Computed values

Fe2O3(0001) in R-3c, #167 (8.9 Å slab) was studied in PBE (remark: doubtful), where its DOS near EF (about ±0.2 eV) equals 0.931 states/eV per atom and its degree of spin polarisation around EF equals -61.11 %.